First-principles data

We ran r2SCAN+rVV10 on a Ga atom (in CH3Ga; bonded to C, and to 2 O of the surface) of the adsorbed product of the step O-H* + O-GaMe2* → (O)2GaMe* + CH4 (earlier: GaMe3 binds at O-H and loses Me as CH4) on amorphous SiO2 bearing 4.1 OH groups per square nanometer (θ = 0.69 nm⁻²) (remark: one small patch, and a learned potential made the glass; the surface is metastable, as it has a lower form; the product may have lower forms) and found that its length of the Ga–C bond is 1.92 angstrom, its shortest adsorbate–surface Ga–O distance is 1.76 angstrom, its longest Ga–O(surf) bond length is 1.78 angstrom and its vertical distance above the highest heavy atom of the adsorbate-free surface is -0.7 angstrom. When a Ga atom (bonded to 3 C, and to 3 Ru of the surface) of intact adsorbed GaEt3 on bare Ru(0001) slab (θ = 0.99 nm⁻²) is calculated with r2SCAN+rVV10 (remark: at best metastable, as a reacted form is lower), the length of the Ga–C bond is 2.03 angstrom, the length of the Ga-Ru bond to the substrate is 2.60 angstrom and the vertical distance above the highest heavy atom of the adsorbate-free surface is 2.1 angstrom. When a Ga atom (bonded to C, and to 3 Cu of the surface) of intact adsorbed GaMe on bare Cu(111) slab (θ = 1.14 nm⁻²) is calculated with r2SCAN+rVV10, the length of the Ga–C bond is 1.94 angstrom, the shortest adsorbate–surface Ga–Cu distance is 2.39 angstrom, the longest Ga–Cu(surf) bond length is 2.41 angstrom and the vertical distance above the highest heavy atom of the adsorbate-free surface is 1.9 angstrom. We ran r2SCAN+rVV10 on a Ga atom (bonded to 2 C and Cl) of gaseous chlorodimethylgallium (GaMe2Cl) (isolated molecule) and found that its length of the Ga–C bond is 1.94 angstrom and its length of the Ga–Cl bond is 2.17 angstrom. When a Ga atom (in C2H5Ga; bonded to C, and to 2 Ni of the surface) of reacted GaEt3 (split into C2H5Ga (on Ni) and 2 × C2H5 (on Si)) on bare NiSi (010) substrate (Pnma axes, b < a, c) (θ = 0.89 nm⁻²) is calculated with r2SCAN+rVV10 (remark: the thin slab distorts; the surface is metastable, as it has a lower form; other products may be lower), the length of the Ga–C bond is 1.97 angstrom, the shortest adsorbate–surface Ga–Ni distance is 2.32 angstrom, the longest Ga–Ni(surf) bond length is 2.35 angstrom and the vertical distance above the highest heavy atom of the adsorbate-free surface is 1.9 angstrom.